Calculated properties

Q: What does HSE06 give for Mn2(SO4)3 in P21/c?
A: The calculated band gap is 2.77 eV.

Q: What does r2SCAN give for tetragonal AlNiSi2Sr in I-4m2?
A: The mean Bader basin volume (Sr) is 17.0 Å³, the mean Bader basin volume (Ni) is 15.9 Å³, the mean Bader basin volume (Al) is 7.2 Å³ and the mean Bader basin volume (Si) is 23.9 Å³.

Task: estimate the r2SCAN shifted to the HSE06 gap result for rhombohedral RbRhSSe in R3m.
Answer: calculated onset above band gap 0.16 eV, onset of direct absorption at 10 per μm 2.41 eV, direct absorption at 589 nm 0.00 per μm and efficiency of an ideal solar cell 0.5 μm thick by direct absorption 17.8 %

Q: What does r2SCAN+U shifted to the HSE06 gap give for Ba2FeV2O8(OH) in P21/m?
A: The onset of direct absorption at 1 per μm is 3.97 eV, the calculated onset above band gap is 0.04 eV, the onset of direct absorption at 10 per μm is 4.42 eV, the direct absorption at 589 nm is 0.00 per μm and the efficiency of an ideal solar cell 0.5 μm thick by direct absorption is 0.0 %.

Task: estimate the r2SCAN+U shifted to the HSE06 gap result for CoIrF6 in R-3.
Answer: refractive index at 589 nm (across c) 1.99 and refractive index at 589 nm (along c) 2.10

Q: What does r2SCAN give for tetragonal CuHf2Pd3 in P4mm?
A: The field gradient Vzz (Cu) is -2.37 ×10²¹ V/m², the field gradient's asymmetry (Cu) is 0.00, the quadrupole coupling size (Cu) is 12.6 MHz and the highest NQR line (Cu) is 6.31 MHz.

Q: What does r2SCAN give for monoclinic In5Mn2Zr4 in P2/m?
A: The states at the Fermi level is 0.50 per eV per atom.

Task: estimate the r2SCAN result for Nb3Se3S in P63/m.
Answer: field gradient Vzz (Nb) -3.30 ×10²¹ V/m², field gradient's asymmetry (Nb) 0.06, quadrupole coupling size (Nb) 25.6 MHz, highest NQR line (Nb) 4.26 MHz, field gradient Vzz (Se) 3.77 ×10²¹ V/m² and field gradient's asymmetry (Se) 0.65